Calculated properties

Within PBEsol, F interstitial at the (103)[010] symmetric tilt GB in C11b MoSi₂ (0.99 nm² per solute atom) (remark: not checked against measurements) is found to have an E_seg at the most stable site, relative to a bulk MoSi₂ interstitial site (negative = bound) of -1.46 eV.
The etch step *Zn + *OH + HF(g) → *Zn-F + H2O(g) (HF turning OH into H2O, with its F going to Zn) on amorphous InGaZnO₄ surface with an OH density of 6.9 nm⁻² (cell area 1.16 nm²) was studied in rev-vdW-DF2//r²SCAN+rVV10 (remark: not checked against measurements; a better way to the gas may need less; one patch of a glass that a learned potential made; the surface is metastable, as it has a lower form), where its desorption energy of the volatile product equals 1.38 eV.
An O atom (bonded to 1 C at 1.49 Å and 2 Al at 1.75 to 2.17 Å; 2.1 Å from the defect's centre; 0.6 Å into the amorphous Al2O3 from the interface at the C face (000-1) of 4H-SiC) at an O vacancy (charge +2; 1.8 Å into the amorphous Al2O3 from the interface at the C face (000-1) of 4H-SiC) in a stack of Al₂O₃ layer on the 4H-SiC(0001) surface was studied in PBEsol ΔSCF on HSE06 geometries (remark: atoms' shifts narrowly missed their lab check; one small model of the interface; includes a wider rearrangement of the stack; atoms move off their sites), where its ΔBE (O 1s, same atom, with defect minus without) equals 1.30 eV, its initial-state part of the defect-induced O 1s BE shift (same atom, with vs. without the defect) equals 1.37 eV and its O 1s chemical shift due to final-state effects, relative to the same atom in the defect-free system equals -0.07 eV.
Within r2SCAN, an O atom (bonded to 1 In and 3 Zn; 3.21 Å from the defect) at interstitial H (charge -1; as a hydroxyl; nearest metals Zn at 2.7 Å, In at 2.7 Å, Zn at 2.8 Å, Zn at 3.1 Å and Zn at 3.1 Å) in a-InZnO (In:Zn = 1:2) (remark: not checked against measurements; a learned potential made the glass; it may ionize in a larger cell; metals trap two of the electrons, and in HSE06 such forms are almost never as stable as charge +1; includes a lasting rearrangement of the glass; without the cell's charged background, about 0.2 eV higher per unit of positive charge; with the core hole its sign may differ) is found to have a ΔEB(O 1s, initial state) with respect to the pristine-film O average of -0.18 eV and an O 1s BE shift (initial state only, same atom, defective minus pristine) of -0.19 eV.